DFT results

[PBEsol] Hf3RhPd2Al3, (10-10) thin film, about 12 Å thick (on the ordered crystal's own axes), with Li for the outermost Pd: density of electronic states g(E) within roughly 0.2 eV on either side of the Fermi level = 0.887 states/eV per atom
[r²SCAN+SOC] Au2CuSn3 (C2/m), (100) surface, 19.5 Å film: density of electronic states g(E) within roughly 0.2 eV on either side of the Fermi level = 0.360 states/eV per atom
[HSE06] Mg4MnPd5(110) slab (P4/mmm), 4.3 Å film (remark: not the ground state; doubtful): density of electronic states g(E) within roughly 0.2 eV on either side of the Fermi level = 0.294 states/eV per atom
[r²SCAN] ZrTa5Mo6(001) slab (Immm), 20.4 Å film: density of electronic states g(E) within roughly 0.2 eV on either side of the Fermi level = 0.854 states/eV per atom